Simulation summary

Q: What does r2SCAN+rVV10 give for an otherwise bare amorphous HfO2 slab carrying 0.8 adsorbed HBr per nm² (periodic surface cell, 1.20 nm² in area) (remark: from a provisional projection; one patch of a glass that a learned potential made)?
A: The bond-averaged Br-Hf ICOHP for added Br atoms with Hf coordination number 1 is -4.78 eV and the mean BO(Br–Hf) by ICOBI, added Br bonded to 1 Hf is 0.89.